First-principles data

1. Ba2AuZn7 (P-4m2, No. 115): r2SCAN meta-GGA EFG V_zz (Ba) -3.00 ×10²¹ V/m², (V_xx − V_yy)/V_zz at the Ba site 0.55, magnitude of C_Q(Ba) 17.1 MHz, highest NQR transition frequency for Ba 8.97 MHz
2. C10H13NO5 (P-1): r²SCAN+rVV10 number of 2p electrons per nitrogen atom in filled states 3.5, N 2p-band center vs. VBM (occupied states) -6.24 eV